DFT results

Formula & Symmetry & System & Method & Remark & Result & measured \\
\hline
In3GaSe3S & Pm & sheet, 3 layers & r²SCAN & doubtful & electron affinity χ 4.22 eV & - \\
(100) orthorhombic AlSc2N3 surface & Cmc2_1, #36 & 5.3 Å thick film & PET-OMat-S (machine-learned potential) & - & surface energy 1.43 J/m² & - \\
Sb2Se2Te & - & nanosheet, with -1.5% equibiaxial strain applied in the sheet plane & WC & doubtful & E_vac − E_VBM 5.56 eV & - \\
tetragonal Cd2TeS & P-4m2, #115 & - & PBE & doubtful: it includes the strain energy of another functional's geometry & mixing enthalpy with respect to F-43m CdS and F-43m CdTe 38.61 meV/atom & - \\
A-type Lu2O3 & P-3m1 & Hf substituting for Lu, under -1.5% of biaxial strain in the (0001) plane, 1 in 12 & PBEsol & - & lattice constant a 3.510 Å; lattice constant c 5.788 Å; mean distance between the dopant and its 7 nearest neighbours 2.182 Å; per-atom volume change ΔV/V0 -0.437 % & - \\
(11-20) trigonal Ge2SbAuTe5 surface & P3m1, #156 & 8.6 Å thick film & r²SCAN & - & calculated bandgap 0.46 eV & - \\
monoclinic AlGa & Pm, #6 & neutral aluminum vacancy (next to 8 Al and 4 Ga), 32-atom supercell & PBEsol & - & electronic density of states near the Fermi level (within about 0.4 eV) 0.364 states/eV per atom & - \\
orthorhombic MoW2Si6 & C222, #21 & - & PBEsol & without LO-TO splitting & highest phonon wavenumber at q = 0 (without LO–TO splitting) 422 cm^-1 & - \\
(11-20) rhombohedral MnCdSSe surface & R3m, #160 & 5.7 Å thick film & LDA & not the ground state & magnetic moment 1.03 Bohr magnetons per atom & - \\
Al3InSb4 & P-43m & - & revPBE+D3 & - & calculated width of the largest electronic gap close to EF 1.042 eV; calculated HOMO-LUMO energy gap ΔEHL 1.042 eV & - \\
GeBi2Te4 & R-3m & sheet, 2 layers & LDA & - & E_vac − E_VBM 5.05 eV & - \\
BiSbSe3 & Pnma & (100) surface, 11.6 Å film & PBE & - & average nearest-neighbor distance 2.719 Å; vertical distance between the film's topmost and bottommost nuclei 11.88 Å; shortest interatomic distance 2.590 Å & - \\
In2BrI & Amm2 & sheet, 2 layers & rev-vdW-DF2 & doubtful & electron affinity χ 3.33 eV & - \\
Ga15FeSe16 & P3m1 & - & PBEsol & - & largest single-site spin moment (m_max) 2.716 Bohr magnetons & - \\
(100) tetragonal SnSi2Ge3 surface & I-4m2, #119 & 6.1 Å slab, dangling bonds saturated with H & HSE06@PBE & - & electron affinity χ 3.11 eV & - \\
orthorhombic WTaSi4 & Cmmm, #65 & - & PBE & - & electronic density of states near the Fermi level (within about 0.2 eV) 0.236 states/eV per atom & - \\
(001) cubic europium telluride surface & Fm-3m, #225 & 6.4 Å thick film & revPBE & doubtful: it includes the strain energy of another functional's geometry & surface energy 0.14 J/m² & - \\
(311) silicon surface & - & 9.8 Å slab, dangling bonds saturated with H & PBEsol & - & E_vac − E_VBM 4.96 eV & - \\
CuCrS2 & R3m & neutral S interstitial, 28-atom cell, from the pure elements & PBEsol & - & formation enthalpy 1.62 eV & - \\
CdHgTe2 & P3m1 & (11-20) surface, 4.6 Å film & LDA & - & E_vac − E_VBM 5.56 eV & - \\
(110) θ-alumina surface & C2/m, #12 & 11.4 Å thick film & PBE+D3(BJ) & - & electron affinity χ 3.26 eV & Al2O3 (amorphous): electron affinity = 3 eV \\
monoclinic MoNbSe4 & Cm, #8 & nanosheet, 2 ML & PBE & - & electronic density of states near the Fermi level (within about 0.2 eV) 0.629 states/eV per atom & - \\
ZnCl2 & I-42d & (110) surface, 9.7 Å film & HSE06@PBE & - & calculated bandgap 5.29 eV & - \\
trigonal Cd3S2Se & P3m1, #156 & neutral selenium vacancy (site 1 of 2), 36-atom supercell & HSE06 & doubtful & calculated HOMO-LUMO energy gap ΔEHL 1.729 eV & - \\